Computed values

We ran HSE06 on a freestanding sheet of Sb2Se2Te (two layers, parallel, Se over Te) and found that its ionization energy is 5.54 eV.